Simulation summary

magnesium aluminium oxide spinel [Fd-3m, cubic], oxygen-site bromine (BrO); HSE06; nearest-neighbour Br–Al distance, charge state +2: 2.46 Å; distance of the Br atom from the lattice site, charge +2: 0.63 Å; nearest-neighbour Br–Al distance, charge state +1: 2.37 Å; distance of the Br atom from the lattice site, charge +1: 0.52 Å